Within r²SCAN+rVV10//PBE0-D3(BJ), the gas-phase reaction AlH2(CH2CHCH2) → AlH2 + CH2CHCH2 (remark: not checked against measurements) is found to have a ΔHr(T = 298 K) of 276.4 kJ mol⁻¹. Within ωB97M(2)//PBE0-D3(BJ), the gas-phase reaction CH2CHOH → C2H2 + H2O (remark: not checked against measurements) is found to have a ΔHr(T = 298 K) of 117.5 kJ mol⁻¹. Within ωB97M(2)//PBE0-D3(BJ), the gas-phase reaction ZrCp2(OiPr)2 → ZrCp2H(OiPr) + Me2CO (remark: not checked against measurements) is found to have a 298 K reaction enthalpy of 179.1 kJ mol⁻¹. the gas-phase reaction Al(CH3)ClI → Al(CH3)I + Cl was studied in ωB97M-V//PBE0-D3(BJ) (remark: not checked against measurements), where its ΔHr(T = 298 K) equals 496.9 kJ mol⁻¹. Within CCSD(T)//PBE0-D3(BJ), the gas-phase reaction B(OiPr)3 → B(OH)(OiPr)2 + propene (remark: not checked against measurements) is found to have a 298 K reaction enthalpy of 61.3 kJ mol⁻¹. Within CCSD(T)//PBE0-D3(BJ), the gas-phase reaction SiH3(NiPr2) → SiH2 + HNiPr2 (remark: not checked against measurements) is found to have a 298 K reaction enthalpy of 261.0 kJ mol⁻¹. Within ωB97M-V//ωB97X-D3(BJ), the gas-phase reaction Hf(CH3O)3Cp + Si(O)(OSiH3)2 → Hf(OSi(OSiH3)2(cyclo[CHCHCHCHCH]))(CH3O)3 (second reactant: a molecular model of a silanone, which is an Si=O; surface modeled: silica) (remark: not checked against measurements) is found to have a ΔHr(T = 298 K) of -248.5 kJ mol⁻¹, a free enthalpy of reaction ΔrG at 100 °C and 1 bar of -173.9 kJ mol⁻¹, a free enthalpy of reaction ΔrG at 200 °C and 1 bar of -153.3 kJ mol⁻¹, a free enthalpy of reaction ΔrG at 300 °C and 1 bar of -132.8 kJ mol⁻¹ and a free enthalpy of reaction ΔrG at 400 °C and 1 bar of -112.4 kJ mol⁻¹. Hf(N(CH₃)₂)4 + SiH₄ → Hf(N(CH₃)₂)3(SiH₃) + HN(CH₃)₂ (silylation, gas phase) was studied in PBE0-D3(BJ)//ωB97X-D3(BJ) (remark: not checked against measurements), where its ΔHr(T = 298 K) equals 71.5 kJ mol⁻¹. the gas-phase insertion Al(CH3)3 + SiH2 → Al(SiH2CH3)(CH3)2 was studied in r²SCAN-D4//ωB97X-D3(BJ), where its ΔHr(T = 298 K) equals -240.7 kJ mol⁻¹. the gas-phase reaction ZnF2 → ZnF + F was studied in optB88-vdW//PBE0-D3(BJ), where its ΔHr(T = 298 K) equals 503.8 kJ mol⁻¹. Within CCSD(T)//PBE0-D3(BJ), the gas-phase reaction Sn(iPr)(NMe2)3 + HF → Sn(iPr)F(NMe2)2 + HNMe2 (remark: not checked against measurements) is found to have a 298 K reaction enthalpy of -61.1 kJ mol⁻¹. Within r²SCAN+rVV10//PBE0-D3(BJ), the gas-phase reaction Al(EtCp)(CH3)2 → Al(cyclo[C(CH2CH2)CHCHCHCH])(CH3) + CH4 (remark: not checked against measurements) is found to have a ΔHr(T = 298 K) of 61.4 kJ mol⁻¹. Within ωB97M-V//ωB97X-D3(BJ), the gas-phase protolysis NbBr5 + HCOOH → Nb(HCOO)Br4 + HBr (remark: this method missed its lab check on transition metals' reaction enthalpies) is found to have a ΔHr(T = 298 K) of -16.4 kJ mol⁻¹, a free enthalpy of reaction ΔrG at 100 °C and 1 bar of -9.6 kJ mol⁻¹, a free enthalpy of reaction ΔrG at 200 °C and 1 bar of -8.0 kJ mol⁻¹, a free enthalpy of reaction ΔrG at 300 °C and 1 bar of -6.6 kJ mol⁻¹ and a free enthalpy of reaction ΔrG at 400 °C and 1 bar of -5.3 kJ mol⁻¹. Within CCSD(T)//ωB97X-D3(BJ), the gas-phase ligand exchange ScCl3 + SiH2I2 → ScCl2I + SiH2ClI (remark: not checked against measurements) is found to have a ΔHr(T = 298 K) of -2.3 kJ mol⁻¹. Within ωB97M-V//ωB97X-D3(BJ), the gas-phase protolysis Mo(CH2CHCH2)Cp(CO)2 + HI → Mo(CH2CHCH2)I(CO)2 + CpH (remark: this method missed its lab check on transition metals' reaction enthalpies) is found to have a ΔHr(T = 298 K) of 109.5 kJ mol⁻¹, a free enthalpy of reaction ΔrG at 100 °C and 1 bar of 92.3 kJ mol⁻¹, a free enthalpy of reaction ΔrG at 200 °C and 1 bar of 88.0 kJ mol⁻¹, a free enthalpy of reaction ΔrG at 300 °C and 1 bar of 83.8 kJ mol⁻¹ and a free enthalpy of reaction ΔrG at 400 °C and 1 bar of 79.8 kJ mol⁻¹. Within PBE0-D3(BJ), the gas-phase reaction GaMe2(OiPr) + HF → GaMe2F + iPrOH (remark: not checked against measurements) is found to have a 298 K reaction enthalpy of -36.8 kJ mol⁻¹ and a ΔS_rxn at 298 K and 1 bar of 32 J/(mol K).